Computed values

compound, symmetry, case, method, remark, DOS near E_F (about ±0.4 eV) [states/eV per atom]
Al7 Th4 Zn1, C222_1, intermediate pair configuration, r²SCAN+SOC, -, 0.730
Ba1 Cu1, P6_3/mmc, -, r2SCAN meta-GGA, "doubtful: the average over energy may be far from the value at the Fermi level itself, and can even change the other way", 0.769
L11 PtPd, R-3m, "neutral vacancy on the Pt sublattice, supercell size: 32 atoms", DFT (PBEsol), doubtful, 1.533
aurostibite (AuSb2), -, "P at the Sb position, on 1 of 16 sublattice sites", DFT (PBEsol), -, 0.403